First-principles data

PBEsol ΔSCF on r²SCAN+rVV10 geometries predicts that an N atom (in C4H12HfN2; bonded to 2 C and Hf; one of 2 alike) of the adsorbed product of the step N-H* + N-Hf(NMe2)3* → (N)2Hf(NMe2)2* + HNMe2 (earlier: Hf(NMe2)4 binds at N-H and loses NMe2 as HNMe2) on Si3N4(0001) (β phase, NH2: 6.0 nm⁻², NH: 6.0 nm⁻²) (θ = 0.67 nm⁻²) (remark: its lab check passed, but had no case like this; the product may have lower forms) has a N 1s core ionization energy (relative to the vacuum level of the surface with no adsorbate, calibrated using one experimental peak) of 401.80 eV and a XPS chemical shift of N 1s from the substrate component of 1.25 eV.